Calculated properties

Y$_{2}$MnO$_{2}$Se$_{2}$ in No. 36
functional: HSE06
calculated minimum direct energy gap: 2.72 eV